DFT results

According to DD-r2SCANH with spin-orbit coupling, Cs₂GaORbS₂ in P2₁/c has an excess of the least direct gap over the band gap by DD-r2SCANH of 0.10 eV.
According to Boltzmann equation in the hybrid HSE06, CrF₆Fe in P312 (temperature: 300) has a mean width of the phonons, as a share of their frequency, at 300 K by the Boltzmann equation in HSE06 of 1.48 % and a share of the lattice thermal conductivity that is tunnelling between modes at 300 K by the Boltzmann equation in HSE06 of 2.35 %.
At the r2SCAN level, C-type O₃Y₂ shows a density of 5.02 g/cm³, an energy above competing phases of -550 meV/atom and a cohesive energy of 7.22 eV/atom. Experiment gives it a density of 5.03 g/cm³ (bcc) and a cohesive energy of 7.257 eV per atom (heats of formation).
According to HSE06, Al₆Ge₄O₁₅ in R3 has a theoretical least direct gap of 5.32 eV.
According to PBEsol, with the gap widened to HSE06's, PdSnZr in F4̄3m has an electronic permittivity with the gap widened to HSE06's of 18.9 and a static permittivity with the gap widened to HSE06's of 23.0.
At the r2SCAN+D4 level, Bi₃S₄ in R3̄m shows a theoretical band gap of 0.00 eV.
According to r2SCAN, MgPo₂ in Pnnm has a net moment of 0.00 μB per atom.
At the r2SCAN level, GeHfO₈Zr₂ in I4̄2m shows a volume of 10.9 Å³ per atom.
At the the Bethe-Salpeter equation for an X-ray absorption spectrum (on r2SCAN's bands) level, Rb3LiBr4 in C2/m shows a cross-section at the first peak of the Li K edge by the Bethe-Salpeter equation of 9.90 Mb.
At the r2SCAN level, Lu₃N₄Zr in Pm3̄m shows a net moment of 0.00 μB per atom.
According to r2SCAN, La₂O₂Te in I4/mmm has an electronic permittivity by r2SCAN of 6.21.
According to r2SCAN, BiZr2O2 in I4/mmm has a bulk modulus of 142 GPa.
At the HSE06 level, HgW6O18 in P6 shows a net moment of 0.00 μB per atom.
According to r2SCAN, Au₂BaGeS₄ in I222 has an energy of formation of -0.87 eV per atom.
According to r2SCAN+rVV10, Ba₂BiF₂ in I4/mmm has a lowest plasma frequency of any direction of 0.06 eV, a highest plasma frequency of any direction of 4.64 eV, a plasma frequency along a of 4.64 eV, a plasma frequency along b of 4.64 eV, a plasma frequency along c of 0.06 eV and a root-mean-square Fermi velocity of 9.07 10⁵ m/s.
At the DD-RSH-CAM with spin-orbit coupling level, O₇Sn₄ in P4₂/m shows a theoretical excess of the least direct gap over the band gap by DD-RSH-CAM of 0.72 eV.